AcCuSn in P-6m2, #187 was studied in r2SCAN, where its E_form equals -0.60 eV/atom.